First-principles data

Task: estimate the DFT-HSE06 result for BaLa2Nb2O9 (space group I4/mmm) (+0.5% uniaxial strain along [100]).
Answer: calculated minimum direct band gap 3.181 eV, ΔE vs. the undeformed cell 0.259 meV per atom and σ_uniaxial (tensile > 0) 1.330 GPa

Q: What does HISS give for HfSnMgN (space group Cmcm) (on the lattice of HfSnZnN)?
A: The calculated band gap E_g is 0.00 eV.

Task: estimate the r²SCAN+D3(BJ) result for γ-SeO2 (space group Pmc21) (-3% biaxial strain in the (001) plane, other dimensions held).
Answer: mean distance to the closest neighbouring atom 1.691 Å, shortest O–X distance (X in the first shell) 1.637 Å and longest center-to-vertex distance in the O coordination polyhedron 1.799 Å

Q: What does r²SCAN+rVV10 give for Mo3NbSe2Te6 (space group P3m1, trigonal)?
A: The density of states N(E) averaged over approximately E_F ± 0.4 eV is 0.304 states/eV per atom.

Q: What does DFT-r2SCAN give for LiNi5P (space group P4/mmm, tetragonal) ([110] axis strained uniaxially by +1.5%)?
A: The calculated band gap E_g is 0.00 eV.

Task: estimate the DFT-PBEsol result for GaInNa2S4 (space group Amm2, orthorhombic).
Answer: static dielectric constant ε_0 7.7

Q: What does HSE12s give for Ni2Co3Mn3 (space group Immm, orthorhombic)?
A: The net spin moment is 2.24 μB/atom.

Task: estimate the WC result for ScInN2 (space group P3m1).
Answer: calculated minimum direct band gap 0.959 eV

Q: What does DFT-PBEsol give for Ga4Nb3 (space group Immm, orthorhombic)?
A: The Debye temperature (elastic) is 398.1 K.

Q: What does DFT-PBEsol give for Zr10CrW (space group P-1)?
A: The density of states N(E) averaged over approximately E_F ± 0.4 eV is 1.357 states/eV per atom.

Q: What does DFT-PBEsol give for Na2CuSbS4 (space group Amm2)?
A: The cell volume per atom is 24.8 Å³ per atom.

Task: estimate the PET-OMAD-S+D3(BJ) (machine-learned potential) result for CdK4As2 (space group R-3m, rhombohedral).
Answer: formation enthalpy -0.38 eV atom⁻¹

Q: What does PET-MAD-S 1.6 (machine-learned potential) give for GaAg2Ca3 (space group P4/mmm, tetragonal)?
A: The modulus of rigidity (Hill average) is 21.85 GPa, the E_Hill is 55.90 GPa, the elastic stiffness constant C11 is 61.53 GPa, the elastic stiffness constant C12 is 30.43 GPa, the elastic stiffness constant C13 is 33.06 GPa and the elastic stiffness constant C33 is 64.35 GPa.

Q: What does rVV10 give for C16H10HgN4O2 (space group P-1) (at 4 GPa)?
A: The conduction-band effective mass is 0.63 m_e.

Q: What does DFT-PBEsol give for HfVMo2N2 (space group Amm2)?
A: The cell volume per atom is 12.4 Å³ per atom.

Task: estimate the DFT-r2SCAN result for Bi2Ni2CeLa (space group P-4m2, tetragonal) (remark: doubtful: it includes the strain energy of another functional's geometry).
Answer: formation enthalpy -0.74 eV atom⁻¹

Q: What does DFT-r2SCAN give for La4Ir3Ge (space group Pmm2) (at 4.5 GPa)?
A: The longest center-to-vertex distance in the Ge coordination polyhedron is 2.585 Å and the ΔV/V_0 is -4.592 %.

Task: estimate the HSE06+D3 result for Ga4SeS3 (space group Pm).
Answer: volumetric mass density 4.111 g cm⁻³ and mean distance to the closest neighbouring atom 2.348 Å

Q: What does MACE-MPA-0 (machine-learned potential) give for Sn6Cu4AuCo (space group P-3m1, trigonal)?
A: The cell volume per atom is 19.6 Å³ per atom.

Task: estimate the DFT-HSE06 result for SrHfO3 (space group Cmcm) (-1% uniaxial strain along [100]).
Answer: calculated band gap E_g 4.92 eV
In experiments on unstrained SrHfO3 (cubic perovskite, Pm-3m), the band gap is 6.1 eV.

Q: What does MACE-MPA-0 (machine-learned potential) give for CoIrCaSi2 (space group C2, monoclinic)?
A: The incompressibility is 116 GPa.

Task: estimate the DFT-r2SCAN result for GaNiO3 (space group P63/mmc, hexagonal) (lattice parameters set to MnGaO3 values).
Answer: net spin moment 0.20 μB/atom

Task: estimate the DFT-PBEsol result for ZrFeMnGe2 (space group I-4m2, tetragonal) (biaxial ε_∥ = +3%, (110) plane).
Answer: cell volume per atom 15.4 Å³ per atom

Task: estimate the LAK result for Mn4Si7 (space group P-4c2, tetragonal) ([001] axis strained uniaxially by +0.8%).
Answer: conduction-band effective mass 1.78 m_e

Task: estimate the DFT-PBEsol result for Ni3Co3Fe (space group P63/m, hexagonal) (biaxial ε_∥ = -1.2%, (0001) plane).
Answer: density of states N(E) averaged over approximately E_F ± 0.4 eV 0.808 states/eV per atom, spin polarization near E_F -47.26 %, largest atomic spin magnetic moment 2.581 μ_B, ΔE vs. the undeformed cell 5.026 meV per atom and mean in-plane stress (negative in compression) -6.363 GPa

Task: estimate the DFT-r2SCAN result for PtPd2ZrSi4 (space group Pm, monoclinic).
Answer: formation enthalpy -0.51 eV atom⁻¹

Q: What does DFT-r2SCAN give for PdBa2F6 (space group I4/mmm, tetragonal) (remark: doubtful: a missing or small moment may come from starting with too little spin, or none)?
A: The density of states N(E) averaged over approximately E_F ± 0.2 eV is 0.159 states/eV per atom.

Task: estimate the DFT-HSE06 result for Na2BaMnP2O8 (space group P-3m1).
Answer: calculated band gap E_g 5.36 eV

Q: What does DFT-PBEsol give for Al3Rh2Fe (space group P4/mmm, tetragonal)?
A: The elastic stiffness constant C44 is 129.1 GPa, the Poisson's ratio (Voigt–Reuss–Hill average) is 0.253, the longitudinal wave speed c_L in a polycrystal is 7.013 km s⁻¹, the polycrystalline transverse sound velocity is 4.032 km s⁻¹ and the Debye temperature (elastic) is 573.8 K.

Task: estimate the HSEsol result for TiRuBi2O6 (space group R-3m, rhombohedral) (under 6 GPa pressure).
Answer: calculated minimum direct band gap 0.653 eV

Q: What does SevenNet-l3i5 (machine-learned potential) give for InFeMn (space group Pnma, orthorhombic) (remark: doubtful: it relaxed to a cell whose proportions differ from the given one's by over 8%)?
A: The formation enthalpy is 0.19 eV atom⁻¹.

Task: estimate the SevenNet-l3i5+D3(BJ) (machine-learned potential) result for CdMgGe2As4 (space group C2, monoclinic) (C2 ordering).
Answer: formation enthalpy -0.14 eV atom⁻¹